{"compound": "α-Al2O3", "system": "nickel at the aluminum position, 0 charge state, S = 1/2, symmetry close to C1", "method": "r²SCAN on HSE06 geometries", "net spin magnetization summed over all Al sites [electrons]": 0.01, "net spin magnetization summed over all Ni sites [electrons]": 0.85, "net spin magnetization summed over all O sites [electrons]": 0.14}
{"compound": "wurtzite AlN", "system": "complex formed by yttrium at the aluminum position and a nitrogen vacancy, charge state +2, total spin 1/2, point group approx. Cs", "method": "DD-PBE0 on HSE06 geometries", "net spin magnetization summed over all Al sites [electrons]": 0.55, "net spin magnetization summed over all N sites [electrons]": 0.25, "net spin magnetization summed over all Y sites [electrons]": 0.20}